First-principles data

compound & system & method & remark & result \\
\hline
Si-Si bond oxidation in an aqueous medium with HO2⁻ as the oxidant (silicon represented by a Si(SiH3)(OH)2-SiH3 cluster) & 1 mol L⁻¹ etchant, stepwise oxidation mechanism, no extra explicit waters & r2SCAN-D4/SMD//B3LYP-D4 & this method missed its lab check; with so few waters the barrier may be far off & Gibbs free energy of activation ΔG‡ at 25 °C for the greatest climb from the reactants or any previously reached minimum 31.3 kJ/mol; log10(k_Eyring/s⁻¹) per bond at 25 °C with 1 mol/L etchant 7.3 \\
breaking of the Si-N bond of the SiN_x model cluster Si(NHSiH3)2F-NHSiH3 by the H3PO4/H3O⁺ pair in water & explicit solvation by 3 extra waters, 1 molar etchant in preassociated form, associative channel & PBE0-D3(BJ)/SMD//B3LYP-D4 & this method missed its lab check; ωB97M-V's Si-N barriers are far below those from measured etch rates & Gibbs free energy of activation ΔG‡ at 25 °C for the greatest climb from the reactants or any previously reached minimum 30.6 kJ/mol; log10(k_Eyring/s⁻¹) per bond at 25 °C with 1 mol/L pre-associated etchant 7.4 \\
NH3-assisted hydrolysis of the Si–O bond in Si(OSiH3)(CH3)2-OSiH3 (a low-k organosilicate cluster model) in aqueous solution & 3 extra explicit H2O, [etchant] = 1 M, associative pathway & ωB97M-V/C-PCM//B3LYP-D4 & this method missed its lab check & Gibbs free energy of activation ΔG‡ at 25 °C for the greatest climb from the reactants or any previously reached minimum 92.4 kJ/mol; log10(k_Eyring/s⁻¹) per bond at 25 °C with 1 mol/L etchant -3.4 \\
the aqueous cleavage of the Si-O bond of Si(OH)F2-OH by HF & 3 further explicit waters, etchant at 1 mol/L, an alternative to the lowest path found, associative path & r2SCAN-D4/SMD//B3LYP-D4 & this method missed its lab check; the vibrations don't confirm a saddle & Gibbs free energy of activation ΔG‡ at 25 °C for the greatest climb from the reactants or any previously reached minimum 35.9 kJ/mol \\
Si–Ge bond cleavage in Si(OH)2F-GeH3 (a cluster model of SiGe) by OH⁻ in aqueous solution & 3 extra explicit H2O, [etchant] = 1 M, associative pathway & LC-ωPBE-D3(BJ)/SMD//B3LYP-D4 & this method missed its lab check; ωB97M-V's barriers for Ge and SiGe are far above those from measured etch rates & Gibbs free energy of activation ΔG‡ at 25 °C for the greatest climb from the reactants or any previously reached minimum 52.9 kJ/mol; log10(k_Eyring/s⁻¹) per bond at 25 °C with 1 mol/L etchant 3.5 \\
the aqueous cleavage of the Si-Si bond of SiH-Si under the dimer of a nine-atom cage cut from Si(100) and capped with H (a cluster model of silicon) by HF2⁻ & 3 further explicit waters, etchant at 1 mol/L, an alternative to the lowest path found, associative path & ωB97M-V/C-PCM//B3LYP-D4 & this method missed its lab check; rough, as a constrained structure stands in for a saddle & Gibbs free energy of activation ΔG‡ at 25 °C for the greatest climb from the reactants or any previously reached minimum 110.9 kJ/mol \\
splitting of the B–O bond of B(OH)2-OSi(OH)3 (a molecular model of borosilicate glass) on reaction with H3PO4 in water & 4 extra explicit H2O, [etchant] = 1 M, associative pathway & LC-ωPBE-D3(BJ)/SMD//B3LYP-D4 & this method missed its lab check & Gibbs free energy of activation ΔG‡ at 25 °C for the greatest climb from the reactants or any previously reached minimum 53.5 kJ/mol; log10(k_Eyring/s⁻¹) per bond at 25 °C with 1 mol/L etchant 3.4 \\
aqueous cleavage of the Ge-Si bond of Ge(OH)2-Si on an edge of a ten-atom cage cut from silicon and capped with H, as on a (100) face, with Si elsewhere (a cluster model of SiGe) by water & extra explicit H2O: 3, medium: pure water, path: associative, not the lowest found & PBE0-D3(BJ)/SMD//B3LYP-D4 & this method missed its lab check; ωB97M-V's barriers for Ge and SiGe are far above those from measured etch rates & Gibbs free energy of activation ΔG‡ at 25 °C for the greatest climb from the reactants or any previously reached minimum 131.1 kJ/mol \\